{"formula": "FeRh5Zn2", "sg": "I4/mmm", "xc": "r²SCAN + SOC", "magnetocrystalline anisotropy constant [MJ/m³]": -1.28, "MAE [meV per magnetic atom]": -0.86}
{"formula": "I4_1md NbP(001)/Fm-3m YN(100) junction", "xc": "r²SCAN+rVV10", "remark": "this method failed a lab check: work of separation", "separation work [J/m2]": 2.49}
{"formula": "orthorhombic calcium titanium oxide (Ca4Ti3O10)", "sg": "No. 61", "case": "p-type conduction", "xc": "r²SCAN + SOC", "remark": "The holes are so heavy that they may hop rather than move in bands, which the calculation assumes", "maximum power factor per unit relaxation time (PF/τ) at 300 K [×10¹⁰ W/(m K² s)]": 15, "maximum power factor per unit relaxation time (PF/τ) at 600 K [×10¹⁰ W/(m K² s)]": 20, "maximum power factor per unit relaxation time (PF/τ) at 900 K [×10¹⁰ W/(m K² s)]": 22}
{"formula": "orthorhombic Sr6CoC2N7", "sg": "No. 18", "case": "temp. 300 K", "xc": "r2SCAN", "percentage contribution of four-phonon processes to the scattering of heat-carrying phonons": 8, "tunnelling contribution as a percentage of thermal conductivity": 20}
{"formula": "C15 Pt2Eu", "xc": "r²SCAN+U", "spin stiffness D [meV Å²]": 59, "micromagnetic exchange stiffness [pJ/m]": 2.9}
{"formula": "Fe5Ir", "sg": "P4/mmm", "xc": "r²SCAN + SOC", "magnetocrystalline anisotropy constant [MJ/m³]": 0.089, "MAE [meV per magnetic atom]": 0.0082}
{"formula": "trigonal silver copper fluoride (AgCuF6)", "sg": "No. 149", "xc": "r2SCAN", "rms atomic displacement of silver per Cartesian direction at 0 K [Å]": 0.034, "rms atomic displacement of copper per Cartesian direction at 0 K [Å]": 0.038, "rms atomic displacement of fluorine per Cartesian direction at 0 K [Å]": 0.062}
{"formula": "tetragonal FeRaAsO", "sg": "No. 129", "xc": "r2SCAN", "size of the spin moment per iron atom with spin-orbit interaction included [Bohr magnetons]": 2.98, "size of the spin moment per oxygen atom with spin-orbit interaction included [Bohr magnetons]": 0.30, "total spin mag. moment incl. SO coupling [μB per formula unit]": 0.28}